[DFT-PBEsol] BaSn2S3 [I4/mmm]: enthalpy of formation = -0.97 eV atom⁻¹
[DFT-HSE06] Tl3Y2AcTe6 [C2/m]: enthalpy of formation = -1.28 eV atom⁻¹